{"compound": "clean GaP (110) facet", "system": "reaction Mg (adatom) + Ga (top layer) → Mg (top layer) + Ga (adatom) (an adatom's exchange into the top layer), periodic surface cell, 1.25 nm²", "method": "rev-vdW-DF2//r2SCAN+rVV10", "remark": "not checked against measurements", "backward reaction barrier [eV]": 1.09}
{"compound": "trigonal Ni2Al3", "space_group": "P-3m1", "system": "Y diffusion by exchange with a vacancy, on the Ni sublattice, in a pair with one Ni vacancy", "method": "optB86b-vdW on r2SCAN geometries", "remark": "the same calculation in r2SCAN missed its lab check", "Q at fixed vacancy concentration [eV]": 1.65}
{"compound": "HfO2", "space_group": "Pca21", "system": "C on O's site, on the O site with 4 Hf neighbours at a mean 2.18 Å, net spin 0 μB at charge +6 and 1 μB at charge +5, in a metastable form at charge +5", "method": "DFT-HSE06", "remark": "it has rearranged away from the named sites; one charge is never the lowest (negative U); an unsure charge correction; a lower structure may be missing", "(5+/6+) defect level above the top of the valence band [eV]": 4.20, "(5+/6+) defect level below the bottom of the conduction band [eV]": 1.89}
{"compound": "β-Ga2O3", "space_group": "C2/m", "system": "Os on Ga's site, charge +2, spin 3/2, on the Ga site with 6 O at a mean 2.00 Å, about Cs symmetry, nucleus: Ga with 6 O at 1.90 to 2.19 Å, 3.14 Å from the atom with the most spin, mean of 2 alike", "method": "DD-PBE0 on HSE06 geometries", "remark": "the sign means little, as η is near 1", "e²qQ/h for ⁶⁹Ga [MHz]": -15.0}
{"compound": "low-cristobalite SiO2(101) (single-silanol coverage: 4.9 nm⁻²)", "system": "band of the skeletal bend at C bonded to O and Ru (mixed with the skeletal bend at Ru bonded to seven C and O; the 3rd highest in wavenumber of 3 such; one mode per cell) at the reacting site before the step O-Ru(C5H5)(CO)2* + H2O → O-Ru(OH)(CO)2* + CpH (earlier: RuCpEt(CO)2 binds at O-H and loses Et as C2H6), supercell cross-section 1.6 nm²", "method": "r2SCAN+rVV10", "remark": "not checked against measurements", "out-of-plane IR intensity per cell [km/mol]": 5.4}
{"compound": "thermal ALD of NiSi from sequential Ni(C3H5)(C5H5) and then SiH3Cl pulses on mixed Ni/Si-terminated NiSi(010) (b < a < c axis setting)", "system": "doses: 10 Pa for 2 s then 100 Pa for 10 s, with 5 s purges", "method": "a mean-field microkinetic model on RPBE//rev-vdW-DF2 (worse than guessing on published processes)", "remark": "this model missed its lab check; growth from the precursor alone may be false; the precursor already loosens a ligand as it lands; the model has no sink for the precursor's carbon, so any that stays limits growth; some by-products' volatility is assumed; saturation is unsure, as dense layers rebuild the surface; unlimited, CVD-like growth from an endless supply of gas, off the film's composition, with solid C favoured", "net GPC (Ni, 400 °C) [atoms/nm²]": 8.0, "net GPC (Si, 400 °C) [atoms/nm²]": 16}
{"compound": "Langmuir–Hinshelwood step MoO2I2* + H* → MoO2I* + HI* on the (321) surface of Mo precovered with 10.8 H per nm²", "system": "cell cross-section 1.11 nm^2", "method": "harmonic transition-state theory on rev-vdW-DF2", "remark": "this method missed its lab check on clean surfaces' barriers; the layer rearranges into a higher form than its reference, and a lower one may exist; it may split as it lands; the path's real top is probably higher; only an estimate, as no saddle converged; may be too fast, as any rise to the separated fragments isn't counted", "common logarithm of the rate constant of the forward reaction in s⁻¹ per site, at 200 °C and unit coverages": -9.4, "common logarithm of the rate constant of the forward reaction in s⁻¹ per site, at 300 °C and unit coverages": -5.3, "common logarithm of the rate constant of the forward reaction in s⁻¹ per site, at 400 °C and unit coverages": -2.5}
{"compound": "surface-hydroxylated m-ZrO2(-111) (4.5 OH_br/nm²)", "system": "As atom (bonded to 3 H, and to Zr of the surface) of intact adsorbed AsH3, adsorption density 0.75 nm⁻²", "method": "PBEsol ΔSCF on r2SCAN+rVV10 geometries", "remark": "its lab check passed, but had no case like this; its calibration, in a metal, may not carry over", "As 3d5/2 core-level binding energy (CLBE, from the surface's pre-adsorption vacuum level, aligned to one measured peak) [eV]": 47.88}
{"compound": "amorphous ternary oxide containing indium and gallium in a mole ratio of 1 to 2", "system": "O atom (bonded to 2 In and 2 Ga; to 2 In and 1 Ga without the defect; 3.67 Å from the defect) at interstitial H (charge -1; as a hydroxyl; nearest metals Ga at 2.5 Å, In at 2.7 Å, Ga at 2.8 Å, Ga at 3.0 Å and In at 3.1 Å)", "method": "LAK on r2SCAN geometries", "remark": "such values missed their lab check; a learned potential made the glass; metals trap two of the electrons, and in HSE06 such forms are almost never as stable as charge +1", "electric quadrupole coupling constant C_Q of the O-17 nucleus [MHz]": -3.34}
{"compound": "gaseous Nb(vinyl)Cl4", "system": "name: tetrachloro(vinyl)niobium", "method": "G0W0@ωB97X-D3(BJ)//ωB97X-D3(BJ)", "remark": "not checked against measurements", "vertical ionization energy from occupied level 7 (counted from the HOMO, degenerate levels as one) [eV]": 13.1, "vertical ionization energy from occupied level 8 (counted from the HOMO, degenerate levels as one) [eV]": 13.6, "vertical ionization energy from occupied level 9 (counted from the HOMO, degenerate levels as one) [eV]": 13.6, "vertical ionization energy from occupied level 10 (counted from the HOMO, degenerate levels as one) [eV]": 14.0, "vertical ionization energy from occupied level 11 (counted from the HOMO, degenerate levels as one) [eV]": 14.1, "vertical ionization energy from occupied level 12 (counted from the HOMO, degenerate levels as one) [eV]": 14.9}
{"compound": "H2* → 2 H* on Al-terminated Al3Ta(110) with 15.8 Ta atoms per nm² preadsorbed", "system": "cell cross-section 1.4 nm^2", "method": "RPBE//rev-vdW-DF2", "remark": "an adsorbed state may be short-lived; it may split as it lands", "E_a from the adsorbed reactant [eV]": 0.05}
{"compound": "elementary step CH3CH2OH* ⟶ CH3CH2O* + H* on a Rh(111) surface precovered with hexafluoroacetylacetonate at 1.3 nm⁻²", "system": "1.57 nm² cell, hfac: hexafluoroacetylacetonate", "method": "optB88-vdW//rev-vdW-DF2", "remark": "not checked against measurements", "surface reaction energy ΔE, each adsorbate in its own cell [eV]": 0.06}